Calculated properties

| compound | symmetry | theory | result |
|---|---|---|---|
| bismuth cobalt iridium oxide (BiCoIrO6) | P42nm | r2SCAN+U | mean on site force constant (Bi) 322 N/m; mean on site force constant (Co) 183 N/m; mean on site force constant (Ir) 660 N/m; mean on site force constant (O) 203 N/m |
| calcium tantalum nitride (Ca2TaN3) | Cmc21 | r2SCAN | mean on site force constant (Ca) 138 N/m; mean on site force constant (Ta) 614 N/m; mean on site force constant (N) 239 N/m |
| CaCo(CO3)2 | R-3 | r2SCAN+U | mean on site force constant (Ca) 128 N/m; mean on site force constant (Co) 168 N/m; mean on site force constant (C) 894 N/m; mean on site force constant (O) 398 N/m |
| magnesium iron ruthenium oxide (Mg2FeRuO6) | R3 | r2SCAN+U | mean on site force constant (Mg) 171 N/m; mean on site force constant (Fe) 235 N/m; mean on site force constant (Ru) 561 N/m; mean on site force constant (O) 214 N/m |
| TaRhGe | F-43m | r2SCAN | mean on site force constant (Ta) 257 N/m; mean on site force constant (Rh) 263 N/m; mean on site force constant (Ge) 164 N/m |
| CaMnTeO6 | P312 | r2SCAN+U | mean on site force constant (Ca) 106 N/m; mean on site force constant (Mn) 499 N/m; mean on site force constant (Te) 744 N/m; mean on site force constant (O) 246 N/m |
| calcium zinc nickel fluoride (CaZnNiF6) | P42nm | r2SCAN+U | mean on site force constant (Ca) 173 N/m; mean on site force constant (Zn) 165 N/m; mean on site force constant (Ni) 219 N/m; mean on site force constant (F) 107 N/m |
| Pr4Bi3 | I-43d | r2SCAN+rVV10 | mean on site force constant (Pr) 74 N/m; mean on site force constant (Bi) 89 N/m |
| magnesium indium gallium telluride (MgInGaTe4) | I-4 | r2SCAN+rVV10 | mean on site force constant (Mg) 77 N/m; mean on site force constant (In) 116 N/m; mean on site force constant (Ga) 126 N/m; mean on site force constant (Te) 100 N/m |
| YSi3 | I4/mmm | r2SCAN | mean on site force constant (Y) 107 N/m; mean on site force constant (Si) 112 N/m |
| Sr2GeTe2S2 | P21/m | r2SCAN+rVV10 | mean on site force constant (Sr) 56 N/m; mean on site force constant (Ge) 219 N/m; mean on site force constant (Te) 75 N/m; mean on site force constant (S) 119 N/m |
| Nb5Ga4 | P63/mcm | r2SCAN | mean on site force constant (Nb) 191 N/m; mean on site force constant (Ga) 163 N/m |
| orthorhombic LaTiO3 | Pnma | r2SCAN+U | mean on site force constant (La) 167 N/m; mean on site force constant (Ti) 290 N/m; mean on site force constant (O) 150 N/m |
| orthorhombic-I zirconia | Pbca | r2SCAN | mean on site force constant (Zr) 338 N/m; mean on site force constant (O) 211 N/m |
| Er4YAl15 intermetallic | R-3m | r2SCAN | mean on site force constant (Er) 180 N/m; mean on site force constant (Y) 169 N/m; mean on site force constant (Al) 96 N/m |
| Mg2B24C | P-4n2 | r2SCAN | mean on site force constant (Mg) 192 N/m; mean on site force constant (B) 355 N/m; mean on site force constant (C) 392 N/m |